{"formula": "HfCp(NMe2)3 adsorbed on AlN(0001), with NH2 on three in four of the top Al atoms and NH3 on the rest", "case": "associative (non-dissociative) adsorption at 1.00 nm⁻²", "xc": "r²SCAN+rVV10", "remark": "the slab has an unscreened polarization field", "Q_Bader(adsorbate), net [e]": -0.01, "adsorbate-induced shift of the vacuum level [eV]": -0.03}